Computed values

| Compound | Symmetry | Functional | MLIP-relaxed energy of the most stable alternative polymorph from a structure search relative to the MLIP-relaxed crystal [meV atom⁻¹] |
|---|---|---|---|
| Mn2V5O8 | C2/m, no. 12 | a learned potential | -6 |